Computed values

Ti$_{3}$Sn [Pm$\bar{3}$m, cubic], Ta atom occupying a Sn lattice site, sublattice concentration 1/8 | HSE06 | density of states within about 0.4 eV of the Fermi level 0.867 states/eV per atom
Sr$_{3}$NiAl$_{3}$Ge$_{2}$ [P$\bar{6}$2m, hexagonal] | v2-sregTM | density of states within about 0.4 eV of the Fermi level 0.467 states/eV per atom
Ge$_{4}$C [P$\bar{1}$, triclinic], As atom occupying a Ge lattice site (site 4 of 4), sublattice concentration 1/24 | LDA | density of states within about 0.4 eV of the Fermi level 0.118 states/eV per atom
Hf3CuZn8 [Cm], neutral Zn vacancy (site 2 of 4), 36-atom cell | HSE12s | density of states within about 0.4 eV of the Fermi level 0.537 states/eV per atom